Calculated properties

1. PbSe (Cmcm): r2SCAN+rVV10 formation enthalpy -0.63 eV atom⁻¹ [experiment: PbSe (clausthalite, Fm-3m): formation enthalpy = -103.2 kJ/mol (298 K)]
2. orthorhombic Ni-Cu compound NiCu2 (Immm): r²SCAN density ρ 9.32 g/cm^3, decomposition energy ΔEd (compound minus competing phases) 44 meV per atom, atomization energy per atom 4.10 eV atom⁻¹, total DOS at the Fermi energy 0.52 per eV per atom
3. tetragonal lanthanum tantalum oxide (LaTaO4) (I4_1/a): PBE net spin moment 0.00 μB per atom
4. cubic Y-Mg compound YMg3 (Pm-3m): r²SCAN volume per atom 25.4 Å^3/atom
5. hexagonal sodium gold antimonide (NaAuSb) (P6_3mc): r²SCAN calculated energy band gap 0.00 eV
6. rhombohedral lithium praseodymium zinc antimonide (Li4PrZnSb3) (R3m): r²SCAN formation enthalpy -0.79 eV atom⁻¹
7. NaOsO3 (R-3c): r²SCAN volume per atom 10.9 Å^3/atom
8. cubic manganese cobalt arsenide (MnCoAs) (F-43m): r²SCAN volume per atom 14.2 Å^3/atom